Be on Ga's site next to S on As's site in zinc-blende GaAs (F-43m) (charge 0) was studied in DFT (r2SCAN) (remark: such values missed their lab check; one k-point can split like atoms by about 0.3 eV), where its initial-state As 3d binding-energy shift from the perfect crystal (mean over 3 atoms 2.9 Å from the defect's centre) equals -0.27 eV and its initial-state As 3d binding-energy shift from the perfect crystal (mean over 2 atoms 5.0 Å from the defect's centre) equals 0.10 eV. Within DFT (r2SCAN), a pair made of an As vacancy and Be replacing Ga (V_{As}–Be_{Ga}) in CuAu-I ordered In0.5Ga0.5As (0 charge state, (001) monolayer superlattice of In and Ga planes approximating the largely random alloy) (remark: such values missed their lab check; one k-point can split like atoms by about 0.3 eV) is found to have an initial-state As 3d binding-energy shift from the perfect crystal (mean over 2 atoms 2.8 Å from the defect's centre) of -0.17 eV, an initial-state As 3d binding-energy shift from the perfect crystal (one atom 2.9 Å from the defect's centre) of -0.28 eV, an initial-state As 3d binding-energy shift from the perfect crystal (mean over 2 atoms 4.2 Å from the defect's centre) of 0.13 eV and an initial-state As 3d binding-energy shift from the perfect crystal (mean over 2 atoms 4.4 Å from the defect's centre) of 0.21 eV.